Computed values

Within DFT-PBEsol, the point defect In_{Cd} in perovskite CsCdF3 (1/7 substitution) (remark: doubtful) is found to have a mean distance from the doped site to its 6 nearest neighbours of 2.128 Å.